Compound	Method	Result
ZrN(100)/Fe(100) junction	r2SCAN+rVV10	interface separation energy 2.01 J/m^2; shortest interatomic distance across the interface 2.12 angstrom; work function of ZrN minus that of Fe -1.68 eV
Na₂Se(111)/Ge₂As₂Te₅(0001) junction	r2SCAN+rVV10	interface separation energy 0.264 J/m^2; shortest interatomic distance across the interface 3.19 angstrom; interface dipole -0.634 eV
P42/mnm CoF2(100) on P41212 TeO2(100)	r2SCAN+rVV10	interface separation energy 0.310 J/m^2; shortest interatomic distance across the interface 2.11 angstrom; interface dipole 1.23 eV
As₂O₅(100)/SnF₃(100) junction	r2SCAN+rVV10	interface separation energy 0.869 J/m^2; shortest interatomic distance across the interface 2.02 angstrom; interface dipole 0.423 eV
Na₂S(110)/NaI(110) junction	r2SCAN+rVV10	interface separation energy 0.643 J/m^2; shortest interatomic distance across the interface 2.66 angstrom; interface dipole -0.0415 eV
I-43d Bi4Si3O12(110) on F-43m InP(110)	r2SCAN+rVV10	interface separation energy 0.578 J/m^2; shortest interatomic distance across the interface 1.65 angstrom; interface dipole 0.101 eV
TiS₂(0001)/MnPS₃(001) junction	r2SCAN+rVV10	interface separation energy 0.315 J/m^2; shortest interatomic distance across the interface 3.63 angstrom; interface dipole 0.248 eV
CaF₂(111)/WSe₂(0001) junction	r2SCAN+rVV10	interface separation energy 0.250 J/m^2; shortest interatomic distance across the interface 3.07 angstrom; interface dipole 0.183 eV